Computed values

At the r2SCAN level, Sr2IrPd3Ge4 (space group P-4m2) shows an unscreened Drude plasma energy of 4.58 eV, a minimum Drude plasma frequency over polarization directions of 2.30 eV, a lowest bulk plasmon energy of 13.30 eV, a −ε1/ε2 at 633 nm of 0.67, a solar absorptance of an opaque sample of 36 % and a daylight transmission at 10 nm thickness of 38 %.

At the r2SCAN level, the Ag-In-Bi compound Ag₄InBi (space group F4̄3m) shows a λ at the reflectance dip of 650 nm and a reflectivity at the dip of 61 %.